First-principles data

1. Cd4Rh4VZn (Cmmm, No. 65): DFT-r2SCAN bulk modulus 113 GPa
2. Cd7Cu16PdS24Si8Te8 (Cm, No. 8): r2SCAN with spin-orbit coupling VBM spin splitting (r2SCAN) 7 meV, conduction-band-edge spin splitting calculated with r²SCAN 0.000 meV, r²SCAN linear spin-splitting constant α_CBM 0.10 eV Å, Rashba-like share of the spin pattern at the bottom of the conduction band (r2SCAN meta-GGA) 16 %, single-axis share of the spin texture at the conduction band minimum in r²SCAN 75 %
3. B24Nb10TiV (P-3m1, No. 164): DFT-r2SCAN bulk modulus 283 GPa
4. (001)-oriented B2MoO6 surface (P21, No. 4): r2SCAN+rVV10 valence band maximum below the vacuum level 9.35 eV